DFT results

1. CaLaInSn [Amm2]: HSE06 density of states within about 0.2 eV of the Fermi level 0.441 states/eV per atom, mean Fermi velocity 3.959 10⁵ m/s, shear modulus (Hill average) 27.93 GPa, Young's modulus (Hill average) 69.94 GPa, Poisson's ratio (Hill average) 0.252, longitudinal speed of sound in a polycrystal 3.953 km/s
2. tetragonal MnCoZn2 [P4/mmm, #123]: PBEsol+SOC density of states within about 0.2 eV of the Fermi level 0.719 states/eV per atom, largest spin moment on one atom 3.043 μB, largest orbital moment on one atom, in size 0.067 μB
3. tetragonal Rh8CuNi [P4/mmm, #123], at 16 GPa: MS-PBEl density of states within about 0.2 eV of the Fermi level 1.173 states/eV per atom
4. hexagonal CrN [P6_3/mmc, #194], -3% uniaxial strain along [1-100], other dimensions held: r2SCAN density of states within about 0.2 eV of the Fermi level 0.643 states/eV per atom, energy relative to the unstrained cell 16.15 meV/atom, uniaxial stress, positive in tension -21.57 GPa
5. TaHf6 [I4/mmm]: r2SCAN+SOC (remark: doubtful) density of states within about 0.2 eV of the Fermi level 1.403 states/eV per atom
6. rhombohedral Rh2RuAl4 [R3m, #160], +2% biaxial strain in the (0001) plane: optB86b-vdW (remark: doubtful: the average over energy may be far from the value at the Fermi level itself, and can even change the other way) density of states within about 0.2 eV of the Fermi level 0.725 states/eV per atom
7. tetragonal Au5Zn4Ge [P4/mmm, #123], at 16 GPa: PBEsol density of states within about 0.2 eV of the Fermi level 0.217 states/eV per atom
8. rhombohedral TiVN2 [R-3m, #166]: r2SCAN density of states within about 0.2 eV of the Fermi level 0.566 states/eV per atom
9. orthorhombic Ti3In [Cmcm, #63]: PBEsol (remark: doubtful: the average over energy may be far from the value at the Fermi level itself, and can even change the other way) density of states within about 0.2 eV of the Fermi level 0.992 states/eV per atom
10. monoclinic RuAgCu2 [P2/m, #10], +3.6% biaxial strain in the (001) plane: HSE06 density of states within about 0.2 eV of the Fermi level 0.247 states/eV per atom, mean Fermi velocity 8.471 10⁵ m/s
11. tetragonal Ti2SiPTe2 [P-4m2, #115]: rVV10 density of states within about 0.2 eV of the Fermi level 0.355 states/eV per atom
12. orthorhombic IrGe [Pnma, #62], at 12 GPa: LDA density of states within about 0.2 eV of the Fermi level 0.501 states/eV per atom
13. Ni2PtAl3 [Cmmm], on the lattice of Ru2PtAl3: PBEsol density of states within about 0.2 eV of the Fermi level 0.413 states/eV per atom
14. tetragonal YGe2 [I4_1/amd, #141]: SCAN+rVV10 density of states within about 0.2 eV of the Fermi level 0.332 states/eV per atom
15. orthorhombic Sr4AgCu3 [Pmm2, #25], -1% uniaxial strain along [100]: r2SCAN density of states within about 0.2 eV of the Fermi level 0.543 states/eV per atom, energy relative to the unstrained cell 0.342 meV/atom, uniaxial stress, positive in tension -0.280 GPa
16. hexagonal Au5Zn [P-62m, #189], -0.5% uniaxial strain along [0001]: TM density of states within about 0.2 eV of the Fermi level 0.280 states/eV per atom
17. V2NbB4 [Immm]: PBEsol density of states within about 0.2 eV of the Fermi level 0.393 states/eV per atom
18. monoclinic Pd4AuIn [C2/m, #12], +0.8% biaxial strain in the (001) plane: r2SCAN density of states within about 0.2 eV of the Fermi level 0.427 states/eV per atom, energy relative to the unstrained cell 0.992 meV/atom, mean in-plane stress, positive in tension 1.300 GPa
19. triclinic In2Ga2Sn3 [P-1, #2]: HSE06 density of states within about 0.2 eV of the Fermi level 0.359 states/eV per atom
20. cubic Lu3InC [Pm-3m, #221], +1.6% biaxial strain in the (110) plane: LAK density of states within about 0.2 eV of the Fermi level 0.098 states/eV per atom
21. CsCl-type RuSi: PBEsol density of states within about 0.2 eV of the Fermi level 0.123 states/eV per atom, shear modulus (Hill average) 117.7 GPa, Young's modulus (Hill average) 309.3 GPa, energy relative to the P4/nmm structure -188.2 meV/atom, Poisson's ratio (Hill average) 0.313, longitudinal speed of sound in a polycrystal 7.074 km/s
22. tetragonal Ni4FeAl5 [P4/mmm, #123]: PBEsol density of states within about 0.2 eV of the Fermi level 0.500 states/eV per atom
23. cubic PuOs2 [Fd-3m, #227]: PBEsol density of states within about 0.2 eV of the Fermi level 2.183 states/eV per atom, spin polarisation near the Fermi level 75.44 %, shear modulus (Hill average) 36.84 GPa, Young's modulus (Hill average) 105.1 GPa, elastic constant C11 273.0 GPa, elastic constant C12 220.2 GPa
24. orthorhombic HfAu5 [Cmmm, #65]: HSE06 density of states within about 0.2 eV of the Fermi level 0.360 states/eV per atom